DFT results

rSCAN predicts that SrPbZrTiO6 in No. 25 (remark: doubtful) has a CBM effective mass of 0.82 m0.
rev-vdW-DF2 gives a sheet of 2H-WS2 in P63/mmc (2 layers) a CBM effective mass of 0.61 m0.